DFT (PBEsol) run on trimethylsilylated α-cristobalite SiO2(101) (2.4 OSiMe3/nm², 2.4 OH/nm²), band of the rock of CH3 bonded to Si (mixed with the antisymmetric Si-C stretch of CH3 bonded to Si; motion of the slab's own bonds; the 3rd highest in wavenumber of 3 such; 12 modes per cell), lateral cell size 1.6 nm² (remark: not checked against measurements; one of several forms of this termination; less sure, as it couples to atoms that were held; rough, from few k-points) finished: sum of the two in-plane components of the infrared intensity per cell = 940 km/mol
r2SCAN+rVV10 run on clean Si(001)-2×1, band of the antisymmetric Si-H stretch of SiH2 bonded to C and Ge (one mode per cell) at the reacting site after the step SiH3CH3(g) → SiH2CH3* + H* (at neighbouring atoms of two dimers in one row (bare Ge and bare Ge)), 2.4 nm² cell (remark: not checked against measurements; this method's intensities are noisy on Si and Ge, and weak ones by twofold or more; the product may have lower forms) finished: infrared intensity per cell for polarization perpendicular to the surface = 5.6 km/mol
DFT (PBEsol) run on β-Si3N4(0001) with 6.0 NH2/nm² and 6.0 NH/nm², band of the antisymmetric Mo-C stretch of C bonded to Mo and O (mixed with the skeletal bend at C bonded to Mo and O; 2 modes per cell) at the reacting site after the step Mo(CO)6 → Mo(CO)5* + CO, lateral cell size 1.5 nm² (remark: not checked against measurements; the product may have lower forms) finished: infrared intensity per cell for polarization perpendicular to the surface = 0.4 km/mol